palladium interfacial diffusion at the coincidence-lattice interface of Cu(111) against Si3N4(0001) in its β phase, matched at 9:1 surface cells, rotated by 0°, Si3N4 strained by -0.3% and -0.3%; RPBE (remark: the same calculation in r2SCAN missed its lab check; an idealized interface); activation energy for migration of the Pd–vacancy pair on Cu sites along [-101] 1.06 eV; activation energy for migration of the Pd–vacancy pair on Cu sites along [1-21] 1.06 eV
lateral Pd transport along the coincidence interface of the (111) face of Cu with the Si-terminated (111) face of 3C-SiC, matched at 13:9 surface cells, rotated by 13.9°, SiC strained by -1.4% and -1.4%; RPBE (remark: the same calculation in r2SCAN missed its lab check; an idealized interface); activation energy for migration of the Pd–vacancy pair on Cu sites along [-101] 0.75 eV; activation energy for migration of the Pd–vacancy pair on Cu sites along [1-21] 0.75 eV
Pd diffusion along the Σ5 (210)[001] symmetric tilt grain boundary in fcc Cu; DFT-r2SCAN (remark: this method missed its lab check); activation energy for migration of the Pd–vacancy pair on Cu sites along [001] 0.81 eV; activation energy for migration of the Pd–vacancy pair on Cu sites along [1-20] 0.86 eV; activation energy for migration of the Pd interstitial or interstitialcy along [001] 1.22 eV; activation energy for migration of the Pd interstitial or interstitialcy along [1-20] 1.54 eV